PET-OMat-S (machine-learned potential) gives an indium atom occupying a magnesium lattice site (In_Mg) in MgZnSn2As4 in I-4 (1 in 5) a substitution energy of 0.57 eV.